Calculated properties

Task: estimate the MS-PBEl result for YGaTe2 (Amm2, orthorhombic).
Answer: electron band mass 0.09 m0

Q: What does HSE06 hybrid DFT give for NaTlS (P3m1, trigonal)?
A: The electron band mass is 0.23 m0.

Task: estimate the HLE16 result for Rb3Ag3Sb2 (R-3m, rhombohedral) (remark: doubtful).
Answer: electron band mass 0.30 m0

Task: estimate the HSE06 hybrid DFT result for MgCu2ZrTe4 (I-42m, tetragonal) (remark: doubtful).
Answer: electron band mass 0.48 m0

Task: estimate the vdW-DF3-opt1 result for CdSiF6 (R-3, rhombohedral).
Answer: electron band mass 0.57 m0

Q: What does r2SCAN+rVV10 give for Th3Te3H3IBr2 (Cm, monoclinic) (remark: doubtful)?
A: The electron band mass is 2.52 m0.

Task: estimate the DFT-LDA result for YGaAl2N4 (P-42m, tetragonal) (cell parameters taken from InGaAl2N4).
Answer: electron band mass 0.26 m0

Q: What does MGGAC give for RbBaAs (P4/nmm, tetragonal)?
A: The electron band mass is 0.34 m0.

Q: What does r2SCAN meta-GGA give for Rb2AcYTe2S2 (P2/m, monoclinic) (remark: doubtful)?
A: The electron band mass is 0.49 m0.

Task: estimate the r2SCAN+rVV10 result for MgGaInSe2Te2 (C2, monoclinic).
Answer: electron band mass 0.18 m0

Task: estimate the r2SCAN+rVV10 result for Sn4Se7S (Cm, monoclinic) (remark: doubtful).
Answer: electron band mass 0.31 m0

Q: What does DFT (PBEsol) give for LiAgTa2Se6 (R3, rhombohedral)?
A: The electron band mass is 0.39 m0.